DFT results

[MGGAC] L21 Co₂FeSi, ε_[111] = +1.5%, uniaxial: net magnetic moment μ = 1.50 Bohr magnetons per atom [measured: unstrained Co2FeSi (Fm-3m): saturation moment per atom 1.49 μB (at 4.2 or 5 K)]
[PET-OMat-S (machine-learned potential)] NiZnSi₆N₆ [Fm3̄m]: atomic volume = 29.0 Å³ per atom
[PBEsol] Au₂NiSn [R3m], sheared by +3.6% between the [11̄00] and [0001] axes: D(E) averaged from about 0.2 eV below to about 0.2 eV above EF = 0.545 states/eV per atom, Fermi-surface average of vF = 6.228 10⁵ m/s, strain energy per atom = 1.135 meV per atom, σ_shear = 0.590 GPa
[LDA] CdSn₃O₄ [P4mm]: electron effective mass m* = 0.94 m₀
[r2SCAN+D3(BJ)-ATM] C₃H₂₀N₄O₁₀ [Fmm2], at p = 1 GPa: electron effective mass m* = 0.63 m₀
[PBEsol] Sr₂Pt₄SnGeSi₂ [P4̄m2], at p = 16 GPa: D(E) averaged from about 0.2 eV below to about 0.2 eV above EF = 0.401 states/eV per atom
[optB88-vdW] Sc₂Te₂S [R3̄m] (remark: doubtful: it includes the strain energy of another functional's geometry): ΔEf = -1.56 eV per atom
[SevenNet-0 (machine-learned potential)] LuCr4C4 [I4/m]: single-crystal elastic constant C44 = 73.01 GPa, Hill-averaged Poisson ratio = 0.328, longitudinal wave speed cL in a polycrystal = 5.762 km s⁻¹, transverse wave speed cT in a polycrystalline solid = 2.919 km s⁻¹, Debye temperature from elastic constants = 445.6 K
[r2SCAN] Co3AuAl4 [P3m1]: D(E) averaged from about 0.2 eV below to about 0.2 eV above EF = 0.479 states/eV per atom, spin polarization near the Fermi level = -37.54 %, largest atomic spin magnetic moment = 1.829 μ_B
[r2SCAN] MgAg₂SiSe₄ [I4̄2m]: bulk modulus B = 54 GPa
[PBEsol] TiCo₅Al₄ [P4/mmm]: reflectance at 589 nm = 51.94 %, n(589 nm) = 3.391, n(193 nm) = 1.886, optical extinction coefficient at a wavelength of 193 nm = 2.280
[r2SCAN] Hf8NiCo3 [P4/mmm]: D(E) averaged from about 0.4 eV below to about 0.4 eV above EF = 0.826 states/eV per atom, spin polarization near the Fermi level = -7.73 %, largest atomic spin magnetic moment = 1.515 μ_B
[HSE06] hafnium digermanide [I4/mmm] (remark: doubtful: it includes the strain energy of another functional's geometry): energy per atom referenced to the Cmcm structure = 266.8 meV per atom
[PBEsol] KAg₂PCl₆ [R3]: atomic volume = 27.0 Å³ per atom
[HSEsol] K₃Ag₂AuAs₂ [C2/m], biaxial ε∥ = -2.4%, (001) plane: calculated minimum direct band gap = 1.313 eV
[r2SCAN+D3(BJ)+SOC] CI₃F₃Si [C2/m], at p = 4.5 GPa (remark: doubtful): electron effective mass m* = 0.84 m₀